Computed values

At the r2SCAN+rVV10 level, O-doped rock-salt (Fm3̄m) Al₀.₆₇Sc₀.₃₃N with 12.5% O on the anion sublattice and 4.17% charge-compensating vacancies on the cation sublattice (0 GPa, Al₃₀Sc₁₆N₄₂O₆ quasirandom supercell, single configuration) shows a mean Al charge state from Bader partitioning, positive for electron loss of 2.53 e, a mean Sc charge state from Bader partitioning, positive for electron loss of 1.92 e, a mean N charge state from Bader partitioning, positive for electron loss of -2.31 e and a mean O charge state from Bader partitioning, positive for electron loss of -1.57 e.

According to r2SCAN+rVV10, antipolar orthorhombic Pbca Hf₀.₅Zr₀.₅O₂ with an aluminum cation fraction of 6.25% and a compensating oxygen-vacancy concentration of 1.56% of O sites (in-plane cell vectors of the polar phase's (001) plane scaled by +3% biaxial strain, own orientation of lowest energy, one special quasi-random Hf₁₅Zr₁₅Al₂O₆₃ cell) has a mean Al charge state from Bader partitioning, positive for electron loss of 2.58 e, a mean Hf charge state from Bader partitioning, positive for electron loss of 2.73 e, a mean Zr charge state from Bader partitioning, positive for electron loss of 2.68 e and a mean O charge state from Bader partitioning, positive for electron loss of -1.37 e.

At the r2SCAN+rVV10 level, w-AlN:B with B at 8.33% of cation sites ((0001) film, ε_xx = ε_yy = -2%, single SQS cell (Al₄₄B₄N₄₈)) shows a mean Al charge state from Bader partitioning, positive for electron loss of 2.50 e, a mean B charge state from Bader partitioning, positive for electron loss of 2.21 e and a mean N charge state from Bader partitioning, positive for electron loss of -2.48 e.

At the r2SCAN+rVV10 level, layered hexagonal phase of AlN with a lanthanum cation fraction of 8.33%, constrained to stay flat (+3% biaxial strain relative to the wurtzite phase's (0001) plane, one Al₄₄La₄N₄₈ SQS cell) shows a mean Al charge state from Bader partitioning, positive for electron loss of 2.51 e, a mean La charge state from Bader partitioning, positive for electron loss of 1.77 e and a mean N charge state from Bader partitioning, positive for electron loss of -2.45 e.

According to r2SCAN+rVV10, AlN in the flat-layer P6_3/mmc-type hexagonal structure (planarity imposed), with Mg on 4.17% and Sn on 4.17% of cation sites (0 GPa, Al₄₄Mg₂Sn₂N₄₈ quasirandom supercell, single configuration) has a mean Al charge state from Bader partitioning, positive for electron loss of 2.53 e, a mean Mg charge state from Bader partitioning, positive for electron loss of 1.71 e, a mean Sn charge state from Bader partitioning, positive for electron loss of 2.20 e and a mean N charge state from Bader partitioning, positive for electron loss of -2.48 e.

At the r2SCAN+rVV10 level, layered hexagonal phase of Al₀.₇₅Sc₀.₂₅N with a gadolinium cation fraction of 4.17%, constrained to stay flat (0 GPa, Al₃₄Sc₁₂Gd₂N₄₈ quasirandom supercell, single configuration) shows a mean Al charge state from Bader partitioning, positive for electron loss of 2.51 e, a mean Sc charge state from Bader partitioning, positive for electron loss of 1.88 e, a mean Gd charge state from Bader partitioning, positive for electron loss of 1.86 e and a mean N charge state from Bader partitioning, positive for electron loss of -2.32 e.

At the r2SCAN+rVV10 level, zb-AlN:Lu with Lu on 4.17% of cation sites (0 GPa, Al₄₆Lu₂N₄₈ quasirandom supercell, single configuration) shows a mean Al charge state from Bader partitioning, positive for electron loss of 2.49 e, a mean Lu charge state from Bader partitioning, positive for electron loss of 1.91 e and a mean N charge state from Bader partitioning, positive for electron loss of -2.47 e.

According to r2SCAN+rVV10, tetragonal (P42/nmc) HfO₂:Al with Al at a cation-site fraction of 12.5% and compensating V_O at an O-site fraction of 3.12% (in-plane cell vectors of the polar phase's (111) plane scaled by -2% biaxial strain, own orientation of lowest energy, one special quasi-random Hf₂₈Al₄O₆₂ cell) (remark: the tetragonal cell is distorted, and is tetragonal only on average) has a mean Al charge state from Bader partitioning, positive for electron loss of 2.58 e, a mean Hf charge state from Bader partitioning, positive for electron loss of 2.73 e and a mean O charge state from Bader partitioning, positive for electron loss of -1.40 e.

At the r2SCAN+rVV10 level, sphalerite-structure AlN:(Zn,Ti) with 4.17 at.% Zn and 4.17 at.% Ti relative to all cations (0 GPa, Al₄₄Zn₂Ti₂N₄₈ quasirandom supercell, single configuration) shows a mean Al charge state from Bader partitioning, positive for electron loss of 2.49 e, a mean Ti charge state from Bader partitioning, positive for electron loss of 2.03 e, a mean Zn charge state from Bader partitioning, positive for electron loss of 1.07 e and a mean N charge state from Bader partitioning, positive for electron loss of -2.41 e.

According to r2SCAN+rVV10, the P21/c monoclinic phase of ZrO₂ with Al dopants on 6.25% of cation sites and Ta co-dopants on 6.25% (in-plane cell vectors of the polar phase's (001) plane scaled by +2% biaxial strain, own orientation of lowest energy, one special quasi-random Zr₂₈Al₂Ta₂O₆₄ cell) has a mean Al charge state from Bader partitioning, positive for electron loss of 2.60 e, a mean Zr charge state from Bader partitioning, positive for electron loss of 2.68 e, a mean Ta charge state from Bader partitioning, positive for electron loss of 3.04 e and a mean O charge state from Bader partitioning, positive for electron loss of -1.35 e.

According to r2SCAN+rVV10, magnesium- and hafnium-codoped wurtzite AlN, with 8.33% and 8.33% of cation sites occupied, respectively (0 GPa, Al₄₀Mg₄Hf₄N₄₈ quasirandom supercell, single configuration) has a mean Al charge state from Bader partitioning, positive for electron loss of 2.50 e, a mean Mg charge state from Bader partitioning, positive for electron loss of 1.70 e, a mean Hf charge state from Bader partitioning, positive for electron loss of 2.33 e and a mean N charge state from Bader partitioning, positive for electron loss of -2.42 e.

According to r2SCAN+rVV10, zb-AlN:Er with Er on 25% of cation sites (0 GPa, Al₃₆Er₁₂N₄₈ quasirandom supercell, single configuration) has a mean Al charge state from Bader partitioning, positive for electron loss of 2.48 e, a mean Er charge state from Bader partitioning, positive for electron loss of 1.87 e and a mean N charge state from Bader partitioning, positive for electron loss of -2.33 e.

According to r2SCAN+rVV10, aluminum-doped HfO₂, monoclinic P21/c polymorph, 6.25% cation-site substitution, 1.56% of O sites vacant as compensation (in-plane cell vectors of the polar phase's (001) plane scaled by -2% biaxial strain, own orientation of lowest energy, one special quasi-random Hf₃₀Al₂O₆₃ cell) has a mean Al charge state from Bader partitioning, positive for electron loss of 2.59 e, a mean Hf charge state from Bader partitioning, positive for electron loss of 2.71 e and a mean O charge state from Bader partitioning, positive for electron loss of -1.37 e.

At the r2SCAN+rVV10 level, w-Al₀.₈₃Sc₀.₁₇N:Gd with Gd at 16.7% of cation sites (0 GPa, Al₃₂Sc₈Gd₈N₄₈ quasirandom supercell, single configuration) shows a mean Al charge state from Bader partitioning, positive for electron loss of 2.49 e, a mean Gd charge state from Bader partitioning, positive for electron loss of 1.85 e, a mean Sc charge state from Bader partitioning, positive for electron loss of 1.89 e and a mean N charge state from Bader partitioning, positive for electron loss of -2.28 e.

At the r2SCAN+rVV10 level, wurtzite AlN with B on 25% of the cation sites, with the dopants confined to every second basal plane (stress-free, Al36B12N48 cell) shows a mean Al charge state from Bader partitioning, positive for electron loss of 2.50 e, a mean B charge state from Bader partitioning, positive for electron loss of 2.21 e and a mean N charge state from Bader partitioning, positive for electron loss of -2.43 e.

At the r2SCAN+rVV10 level, w-AlN:Yb with Yb at 33.3% of cation sites (0 GPa, Al₃₂Yb₁₆N₄₈ quasirandom supercell, single configuration) shows a mean Al charge state from Bader partitioning, positive for electron loss of 2.49 e, a mean Yb charge state from Bader partitioning, positive for electron loss of 1.91 e and a mean N charge state from Bader partitioning, positive for electron loss of -2.29 e.